Computed values

GaAsO3 (space group R3m) by DFT (r2SCAN) => hole mass (harmonic mean over directions) 1.617 m_e
orthorhombic Hg4Br3Cl3I2 (space group Fmm2, #42) by rVV10 (remark: doubtful) => hole mass (harmonic mean over directions) 0.577 m_e